Computed values

formula & symmetry & case & theory & E$_f$ [eV] \\
\hline
PtIrW$_2$ & P4/mmm & V$_{Pt}^{×}$, supercell size: 36 atoms, reference: pure elements & PET-OMat-S (machine-learned potential) & 3.26 \\